DFT results

compound	symmetry	method	result
CdCoIO6	P312	r²SCAN	energy above the hull (EAH) 0.0 meV per atom; E_coh 3.56 eV atom⁻¹; density 6.23 g/cc; formation energy E_f calculated with spin–orbit coupling (SOC) -0.875 eV atom⁻¹
CrAsO4	Cmmm	r2SCAN+U	elastic modulus c11 593 GPa; elastic modulus c12 18.4 GPa; elastic modulus c13 217 GPa; elastic modulus c22 455 GPa; elastic modulus c23 100 GPa; elastic modulus c33 491 GPa
SrCaPdAu	Amm2	r²SCAN	Sr 4d contribution to N(EF) in states per eV per Sr atom 0.41; Ca 3d contribution to N(EF) in states per eV per Ca atom 0.30; Pd 4d contribution to N(EF) in states per eV per Pd atom 0.090; Au 5d contribution to N(EF) in states per eV per Au atom 0.032
Sr2ZnGa3Al4	P-4m2	r²SCAN	elastic modulus c11 97.9 GPa; elastic modulus c12 43.3 GPa; elastic modulus c13 33.0 GPa; elastic modulus c33 129 GPa; elastic modulus c44 33.4 GPa; elastic modulus c66 38.8 GPa
Sr3Bi9Ta7SiO36	P1	r²SCAN	main component Vzz of the EFG tensor at Si -4.67 ×10²¹ V/m²; quadrupole asymmetry parameter for silicon 0.21
LaMgCuAu	F-43m	r²SCAN	N(EF) with SOC 0.85 per eV per atom
Pd3In2Se2	R-3m	r²SCAN	number of 4d electrons per palladium atom in filled states 9.2; mean energy of the filled palladium 4d states measured from the Fermi level -3.31 eV; number of 5s electrons per indium atom in filled states 1.4; mean energy of the filled indium 5s states measured from the Fermi level -5.12 eV; number of 5p electrons per indium atom in filled states 1.6; mean energy of the filled indium 5p states measured from the Fermi level -3.67 eV
ordered Sr0.2Ca0.8S	C2/m	r²SCAN	r2SCAN gap without SOC 2.82 eV
C22H30Cl4N8Pd	P-1	r2SCAN+rVV10	number of 1s electrons per hydrogen atom in filled states 0.7; centroid of the occupied H 1s PDOS (E_VBM = 0) -5.97 eV; number of 3p electrons per chlorine atom in filled states 5.5; centroid of the occupied Cl 3p PDOS (E_VBM = 0) -1.89 eV
Pd5Bi3	Cmcm	r²SCAN	plasma frequency ωp 3.66 eV; square root of the mean-square Fermi velocity 4.30 ×10⁵ m/s; electrical resistivity times electron MFP 17.4 ×10⁻¹⁶ Ω m²; ħω_p,min 3.29 eV; plasma frequency along the direction where it is highest 3.96 eV; resistivity × MFP along the best axis 14.9 ×10⁻¹⁶ Ω m²
Cs3TlAu6S5	P31m	HSE06	calculated direct band gap 3.14 eV; calculated band gap including spin-orbit coupling 2.91 eV; calculated min. direct gap (incl. SOC) 3.06 eV
K3BiCl6	P21/c	r2SCAN+rVV10	ΔEf -1.91 eV atom⁻¹
LaMg3Ag4	R-3m	r²SCAN	avg. Bader charge (La) 1.51 e; avg. Bader charge (Mg) 1.48 e; avg. Bader charge (Ag) -1.48 e
Tl3La2PuTe6	C2/m	r2SCAN+rVV10	energy above the hull (EAH) 0.0 meV per atom; E_coh 4.08 eV atom⁻¹; density 7.16 g/cc; formation energy E_f calculated with spin–orbit coupling (SOC) -1.183 eV atom⁻¹
CaPb2SnCl8	P2/m	r2SCAN+rVV10	volume 30.1 A^3/atom
Y3NiIn2Ga3	P-62m	r²SCAN	avg. Bader charge (Y) 1.57 e; avg. Bader charge (Ni) -0.88 e; avg. Bader charge (In) -1.22 e; avg. Bader charge (Ga) -0.46 e